First-principles data

At the HSE06 on r2SCAN+rVV10 geometries level, Y in place of Hf at the head-to-tail 90° domain wall on (011) in polar orthorhombic (Pca21) Hf0.5Zr0.5O2 (a twin that exchanges b and c, by the operation (a,c,b), cations ordered in planes that alternate along a, charge -1, defect at (0, 0, 0) of the non-polar parent's cell, one defect per 75 Å² of wall, wall moving with oxygen staying in its cation tetrahedron) (remark: not checked against measurements; the periodic cell distorts the wall's potential step; uncorrected for its images' field, which can attract the wall) shows an overall energy barrier for the domain wall to pass the defect, easier direction of 0.217 eV and an overall energy barrier for the domain wall to pass the defect, harder direction of 0.274 eV. According to LDA on r2SCAN+rVV10 geometries, an interstitial O at the 180° domain wall on (010) in polar orthorhombic (Pca21) HfO2 (with the tetragonal pattern kept and the polar layers in register, charge -2, defect at (0, 0, 0.5) of the non-polar parent's cell, one defect per 53 Å² of wall, wall moving with oxygen staying in its cation tetrahedron) (remark: not checked against measurements; the defect partly reverses its neighbours; the defect changes its form as the wall passes; a layer can be half reversed, so the wall's places are only nominal; the extra O can hold its layer partly reversed; the wall slides freely from some places; uncorrected for its images' field, which can attract the wall) has an overall energy barrier for the domain wall to pass the defect, easier direction of 0.529 eV and an overall energy barrier for the domain wall to pass the defect, harder direction of 0.530 eV. At the HSE06 on r2SCAN+rVV10 geometries level, substitutional Al on the Zr site with a paired O vacancy at the 180° domain boundary on the (100) plane in polar Pca2₁ ZrO₂ (tetragonal order retained and polar layers in registry across the DW, defect charge +1, sites (0, 0, 0) and (0.25, -0.25, 0.25) of the nonpolar reference cell, O site coordination 3, 1 pair/51 Å² of DW, DW propagation by intra-tetrahedral O displacement) (remark: not checked against measurements; the defect partly reverses its neighbours; the wall slides freely from some places; the fixed cell favours places midway through a step; depends on the cell's width; only estimated from the clean wall's barrier; uncorrected for its images' field, which can attract the wall) shows an overall energy barrier for the domain wall to pass the defect, easier direction of 0.359 eV and an overall energy barrier for the domain wall to pass the defect, harder direction of 0.482 eV. At the PBEsol on r2SCAN+rVV10 geometries level, magnesium replacing aluminum paired with oxygen replacing nitrogen at the 180-degree domain wall on (112̄0) in wurtzite AlN (armchair wall between inversion domains, defect charge 0, coordinates (0.333, 0.667, 0) and (-0.333, 0.333, 0) referred to the nonpolar parent cell, one complex in 107 Å² of wall, propagation under a planar-wall constraint) (remark: not checked against measurements) shows an overall energy barrier for the domain wall to pass the defect, easier direction of 1.981 eV, an overall energy barrier for the domain wall to pass the defect, harder direction of 1.997 eV and an energy barrier for moving the defect-free domain wall over the same wall area of 1.873 eV. At the r2SCAN on r2SCAN+rVV10 geometries level, La in place of Hf paired with a vacancy of O at the head-to-tail 90° domain wall on (011) in polar orthorhombic (Pca21) Hf0.5Zr0.5O2 (a twin that exchanges b and c, by the operation (a,c,b), cations ordered in planes that alternate along a, charge +1, defect at (0, 0, 0) and (0.25, -0.25, -0.25) of the non-polar parent's cell, 3-fold O site, one defect per 75 Å² of wall, wall moving with oxygen staying in its cation tetrahedron) (remark: not checked against measurements; the periodic cell distorts the wall's potential step; the wall slides freely from some places; only estimated from the clean wall's barrier; uncorrected for its images' field, which can attract the wall) shows an overall energy barrier for the domain wall to pass the defect, easier direction of 0.623 eV and an overall energy barrier for the domain wall to pass the defect, harder direction of 0.624 eV. According to r2SCAN+rVV10, Gd substituting for Hf at a (011)-oriented head-to-tail 90° domain wall in ferroelectric orthorhombic HfO₂ (Pca21) (twin wall (a,b,c) → (a,c,b), defect of charge -1 at fractional coordinates (0, 0, 0) of the nonpolar parent phase, one per 74 Å² of wall, no oxygen leaves its cation tetrahedron as the wall moves) (remark: not checked against measurements; the periodic cell distorts the wall's potential step; the wall slides freely from some places; uncorrected for its images' field, which can attract the wall) has an overall energy barrier for the domain wall to pass the defect, easier direction of 0.279 eV and an overall energy barrier for the domain wall to pass the defect, harder direction of 0.328 eV. According to r2SCAN+rVV10, Fe in place of Ti paired with a vacancy of O at the head-to-tail 90° domain wall on (101) in tetragonal PbTiO3 (charge +1, defect at (0.5, 0.5, 0.5) and (0.5, 0.5, 0) of the non-polar parent's cell, one defect per 89 Å² of wall) (remark: not checked against measurements; the periodic cell distorts the wall's potential step; uncorrected for its images' field, which can attract the wall; a lower bound) has an overall energy barrier for the domain wall to pass the defect, easier direction of 0.307 eV and an overall energy barrier for the domain wall to pass the defect, harder direction of 0.446 eV. According to LDA on r2SCAN+rVV10 geometries, Y in place of Hf at the head-to-tail 90° domain wall on (011) in polar orthorhombic (Pca21) HfO2 (a twin that exchanges b and c, by the operation (a,c,b), charge -1, defect at (0.5, 0.5, 0) of the non-polar parent's cell, one defect per 74 Å² of wall, wall moving with oxygen staying in its cation tetrahedron) (remark: not checked against measurements; the periodic cell distorts the wall's potential step; the wall slides freely from some places; uncorrected for its images' field, which can attract the wall) has an overall energy barrier for the domain wall to pass the defect, easier direction of 0.193 eV and an overall energy barrier for the domain wall to pass the defect, harder direction of 0.215 eV. At the LDA on r2SCAN+rVV10 geometries level, Si in place of Zr at the 180° domain wall on (010) in polar orthorhombic (Pca21) ZrO2 (with the tetragonal pattern kept and the polar layers in register, charge 0, defect at (0, 0, 0) of the non-polar parent's cell, one defect per 54 Å² of wall, wall moving with oxygen staying in its cation tetrahedron) (remark: not checked against measurements; the defect partly reverses its neighbours; the wall slides freely from some places) shows an overall energy barrier for the domain wall to pass the defect, easier direction of 1.020 eV and an overall energy barrier for the domain wall to pass the defect, harder direction of 1.020 eV. According to r2SCAN on r2SCAN+rVV10 geometries, wurtzite AlN with Sc on an Al site paired with a vacant N site at the 180° domain wall on (101̄0) (zigzag IDB* wall, defect with q = +1 at (0.333, 0.667, 0) + (-0.333, 0.333, 0) (non-polar parent cell, fractional), A_wall = 185 Å² per defect, flat-wall switching path) (remark: not checked against measurements; the path didn't fully converge; uncorrected for its images' field, which can attract the wall) has an overall energy barrier for the domain wall to pass the defect, easier direction of 6.350 eV and an overall energy barrier for the domain wall to pass the defect, harder direction of 6.354 eV. According to r2SCAN+rVV10, a (Sc_Ga)₂ complex at the 180° domain wall lying in the (213̄0) plane of wurtzite GaN (an IDB* broken by a kink at every 2.5 cells, which steps forward by shifting these kinks along, carrying one defect of charge 0 on every 87 Å² of wall, placed at (0.333, 0.667, 0) and (-0.667, -0.333, 0) in the cell of the non-polar parent) (remark: not checked against measurements) has an overall energy barrier for the domain wall to pass the defect, easier direction of 1.256 eV, an overall energy barrier for the domain wall to pass the defect, harder direction of 1.257 eV and an energy barrier for moving the defect-free domain wall over the same wall area of 1.138 eV. According to LDA on r2SCAN+rVV10 geometries, substitutional Al on the Hf site with a paired O vacancy at the 180° domain boundary on the (010) plane in polar Pca2₁ HfO₂ (tetragonal order retained and polar layers in registry across the DW, defect charge +1, sites (0, 0, 0) and (0.25, -0.25, 0.25) of the nonpolar reference cell, O site coordination 3, 1 pair/53 Å² of DW, DW propagation by intra-tetrahedral O displacement) (remark: not checked against measurements; the defect partly reverses its neighbours; the wall slides freely from some places; only estimated from the clean wall's barrier; uncorrected for its images' field, which can attract the wall) has an overall energy barrier for the domain wall to pass the defect, easier direction of 0.568 eV and an overall energy barrier for the domain wall to pass the defect, harder direction of 1.308 eV.